HSE predicts that an O vacancy near the interface of HfO2/SiO2 on Si0.75Ge0.25(001) strained to Si (1.3 Å into the amorphous SiO2 from interface 1, the upper (001) face of Si0.75Ge0.25 against SiO2, at a site bonded to 2 Si) (remark: one site in one model; a metastable level; not converged with the cell's size; this method missed its lab check) has a vertical level above valence band of Si0.75Ge0.25 (charge +2 to +1) of 0.71 eV, a relaxation energy after the vertical transition (charge +2 to +1) of 0.55 eV and a mass-weighted displacement ΔQ between the charge states (+2/+1) of 3.5 amu^½ Å.
HSE gives a near-interfacial germanium vacancy in a SiO2/Si0.75Ge0.25 heterostructure ((110) orientation, Si0.75Ge0.25 strained to match Si) (2.6 Å into the Si0.75Ge0.25 from interface 2, at a site bonded to 4 Si) (remark: one site in one model; one charge is only metastable; this method missed its lab check) a vertical level above valence band of Si0.75Ge0.25 (charge -1 to -2) of 1.10 eV, a relaxation energy after the vertical transition (charge -1 to -2) of 0.18 eV, a vertical level above valence band of Si0.75Ge0.25 (charge -2 to -1) of 0.74 eV, a relaxation energy after the vertical transition (charge -2 to -1) of 0.18 eV and a mass-weighted displacement ΔQ between the charge states (-1/-2) of 2.6 amu^½ Å.